DFT results

formula, case, theory, remark, "core-level W 4f7/2 binding energy (from the Fermi level, calibrated to one measured line) [eV]", core-level W 4f7/2 binding-energy shift (relative to the substrate's own line) [eV], initial-state part of the W 4f7/2 shift (relative to the substrate's own line) [eV], final-state (screening) part of the W 4f7/2 shift (relative to the substrate's own line) [eV]
bare W(110), "surface W atom (bonded to 10 W, and to Sn of the adsorbate; level with the adsorbate-free surface's top heavy atom; one of 2 alike) beside reacted SnCl4 (split into Sn (on W) and 4 × Cl (on W)), coverage 0.88 per nm²", r2SCAN ΔSCF on r2SCAN+rVV10 geometries, "its lab check passed, but had no case like this; other products may be lower", 31.02, -0.37, -0.30, -0.07